formula	symmetry	case	method	distance between S and its nearest neighbor Al in the +1 charge state [Å]	S off-site displacement, q = +1 [Å]	distance between S and its nearest neighbor Al in the 0 charge state [Å]	S off-site displacement, q = 0 [Å]
ordered Ga₀.₁₂₅Al₀.₈₇₅N	Cm, no. 8	S at the N position, an ordered alloy, on the 4b site with 4 Al neighbours at a mean 1.89 Å	DD-RSH-CAM	2.21	0.04	2.22	0.09